formula & symmetry & case & theory & remark & net magnetization [μ_B/atom] \\
\hline
TiAgF6 & P-1 & - & BLYP & - & 0.12 \\
TiW$_2$Mo$_2$C$_5$ & P3m1 & - & SCAN & - & 0.06 \\
MgFeNi₂C & P4/mmm, no. 123 & [100] axis strained uniaxially by -0.5% & MS-PBEl & - & 0.36 \\
Mn$_4$Co$_4$BiSb$_3$ & P$\bar{4}$3m & - & TM & - & 1.00 \\
WCo$_2$ & Immm & - & PBEsol+SOC & - & 0.26 \\
BeHgMnTe$_3$ & Imm2 & - & GAM & not the ground state & 0.83 \\
Mn$_4$Fe & I4/m & under 6 GPa & PBEsol & - & 1.05 \\
ordered Ba$_{0.5}$Sr$_{0.5}$NiO$_3$ & Fm$\bar{3}$m & - & PBEsol & doubtful & 0.21 \\